DFT results

formula; case; theory; remark; result
Si substituting for Al paired with C substituting for N at the 180° domain wall on (11-20) in wurtzite AlN; armchair inversion DW, two-site defect carrying charge 0 at (0.333, 0.667, 0) and (0.333, 0.667, -0.5) in the high-symmetry nonpolar cell, 1 per 107 Å² of DW, motion in the flat-wall approximation; HSE06 on r²SCAN+rVV10 geometries; not checked against measurements; "domain-wall step barrier through the defect, easier direction 1.358 eV; energy barrier for the DW to step through the point defect, hard direction of motion 2.069 eV; highest overall energy barrier for domain-wall motion past the defect in the easier direction 2.057 eV; overall activation energy for the domain wall to cross the defect, harder direction 2.799 eV; barrier to domain-wall motion in the defect-free reference, same wall area 2.017 eV"
Ce-doped 180° (100) domain wall (Ce on the Hf site) in the polar orthorhombic Pca2_1 phase of HfO2; opposite tetragonal pattern on the two sides of the wall, polar layers matched, in the 0 charge state, at (0, 0, 0) of the non-polar parent cell, 51 Å² wall area per defect, oxygen crosses the cation plane during wall motion; r²SCAN on r²SCAN+rVV10 geometries; not checked against measurements; "domain-wall step barrier through the defect, easier direction 0.009 eV; energy barrier for the DW to step through the point defect, hard direction of motion 0.274 eV; highest overall energy barrier for domain-wall motion past the defect in the easier direction 0.380 eV; overall activation energy for the domain wall to cross the defect, harder direction 0.427 eV; barrier to domain-wall motion in the defect-free reference, same wall area 0.090 eV"
Al in place of Hf at the 180° domain wall on (010) in polar orthorhombic (Pca21) HfO2; with the tetragonal pattern kept and the polar layers in register, at +1% biaxial strain across the polar axis, charge -1, defect at (0, 0, 0) of the non-polar parent's cell, one defect per 53 Å² of wall, wall moving with oxygen staying in its cation tetrahedron; r²SCAN+rVV10; "not checked against measurements; uncorrected for its images' field, which can attract the wall"; "domain-wall step barrier through the defect, easier direction 0.100 eV; energy barrier for the DW to step through the point defect, hard direction of motion 0.329 eV; highest overall energy barrier for domain-wall motion past the defect in the easier direction 0.798 eV; overall activation energy for the domain wall to cross the defect, harder direction 0.798 eV"
N-doped 180° (010) domain wall (N on the O site) in the polar orthorhombic Pca2_1 phase of HfO2; with the tetragonal pattern reversed and the polar layers in register, which is locally Pbca, at -2% biaxial strain across the polar axis, charge -1, defect at (0.25, 0.75, 0.25) of the non-polar parent's cell, 3-fold O site, one defect per 52 Å² of wall, wall moving with oxygen crossing the cation plane; HSE06 on r²SCAN+rVV10 geometries; "not checked against measurements; uncorrected for its images' field, which can attract the wall"; "domain-wall step barrier through the defect, easier direction 0.824 eV; energy barrier for the DW to step through the point defect, hard direction of motion 0.865 eV; highest overall energy barrier for domain-wall motion past the defect in the easier direction 0.876 eV; overall activation energy for the domain wall to cross the defect, harder direction 0.911 eV"
a vacancy of O at the 180° domain wall on (110) in tetragonal PbTiO3; with a and b clamped to SrTiO3, charge +2, defect at (0.5, 0.5, 0) of the non-polar parent's cell, one defect per 91 Å² of wall; LDA on r²SCAN+rVV10 geometries; "not checked against measurements; uncorrected for its images' field, which can attract the wall; may not be converged with the cell's length"; "domain-wall step barrier through the defect, easier direction 0.046 eV; energy barrier for the DW to step through the point defect, hard direction of motion 0.047 eV; highest overall energy barrier for domain-wall motion past the defect in the easier direction 0.633 eV; overall activation energy for the domain wall to cross the defect, harder direction 0.637 eV"
Mg on the Ga site at the 180° domain boundary on the (11-20) plane in wurtzite GaN; armchair-type IDB, defect with net charge -1e, defect coverage of one per 114 Å², planar wall displacement; r²SCAN+rVV10; "not checked against measurements; uncorrected for its images' field, which can attract the wall"; "domain-wall step barrier through the defect, easier direction 2.184 eV; energy barrier for the DW to step through the point defect, hard direction of motion 2.184 eV; highest overall energy barrier for domain-wall motion past the defect in the easier direction 2.304 eV; overall activation energy for the domain wall to cross the defect, harder direction 2.305 eV"